compound; symmetry; case; functional; E_vac − EF [eV]
Au2Ag3Cu2; Cmmm; (110) surface, 12.0 Å film; r2SCAN+SOC; 4.43
Ba2GaSe(001) surface; Cmcm; d_slab = 9.1 Å; TASK; 1.32
TiFeCuAl(110) surface; F-43m; d_slab = 4.1 Å; r²SCAN; 4.22
MnFePtNi3(110) surface; P4mm; d_slab = 7.4 Å; vdW-DF-cx; 4.61
ScTi3; Pmmn; (001) surface, 20.9 Å film; GGA-PBEsol; 3.47
Ni2Se3S; -; neutral Ni-on-Se antisite defect (Ni_Se) (site 3 of 3) in a sheet, 36 atoms per supercell; r²SCAN; 5.33
Ti5GeSb2(101) surface; I4/mcm; d_slab = 4.6 Å; r²SCAN; 4.26
HfAlC2(110) surface; P4/mmm; d_slab = 13.5 Å; HISS; 4.65
AgTeI(010) surface; C2/m; d_slab = 8.4 Å; GGA-PBEsol; 5.18
MgPd8(100) surface; I4/mmm; d_slab = 8.2 Å; r2SCAN+SOC; 4.59
Rb2TcCl2Br4; I4/mmm; (101) surface, 17.5 Å film; GGA-PBEsol; 5.12
MgZn2; C2/c; (001) surface, 9.6 Å film; LDA; 3.92